CSi (P6_3mc), Li_i at the 90° C-core Shockley partial in the basal plane, 4H polytype, Burgers vector 1/3⟨1-100⟩, line along ⟨11-20⟩, glide plane (0001), core structure: glide set, with the double-period reconstruction, one defect per 12.3 Å of line
functional: DFT-r2SCAN
distance from Li to its nearest atom (at the core, charge +1): 1.90 Å
Löwdin charge of Li (at the core, charge +1): 0.78 e
distance of its best site from the core's centre (charge +1): 2.4 Å
excess Voronoi volume of its best site in the clean core (charge +1): 4.3 %